Calculated properties

Zn6S4TeSe [R3] | SevenNet-0 (machine-learned potential) | energy relative to the composition-weighted average of Zn3S2Se and Zn3S2Te in their R3 forms: 3.707 meV per atom